Computed values

1. Cd5STe4 (R3m): LDA heat of formation -0.39 eV per atom
2. CdHg$_4$S$_5$ (cadmium mercury sulfide) (R3m, #160): SevenNet-0 (machine-learned potential) heat of formation -0.23 eV per atom
3. RuPd intermetallic (Pm$\bar{3}$m, #221): PBE heat of formation 0.51 eV per atom
4. RuRhAl$_2$ intermetallic (Fm$\bar{3}$m, #225): PET-MAD-S 1.6 (machine-learned potential) heat of formation -0.99 eV per atom
5. Hf$_2$Pt$_2$S$_7$Se (Cm, #8): PET-OMat-S (machine-learned potential) heat of formation -0.89 eV per atom
6. CuGaW$_2$O$_8$ (copper gallium tungsten oxide) (P2, #3): PBE heat of formation -1.86 eV per atom
7. Mg2SSe (Cm): PBEsol heat of formation -1.31 eV per atom
8. YSc2GaN4 (P1): PBEsol heat of formation -1.47 eV per atom
9. Ta$_3$NbN$_4$O$_4$ (Cm, #8): rSCAN (remark: doubtful: it includes the strain energy of another functional's geometry) heat of formation -2.11 eV per atom
10. Sb$_4$S$_3$Te$_3$ (P2/m, #10): r²SCAN+D3(BJ) heat of formation -0.19 eV per atom
11. Lu$_3$Sm$_2$Fe$_{19}$B$_6$ (lutetium samarium iron boride) (P6/mmm, #191): PBE heat of formation -0.27 eV per atom
12. Fe$_5$PtNi$_4$ intermetallic (P4/mmm, #123): PBEsol heat of formation -0.05 eV per atom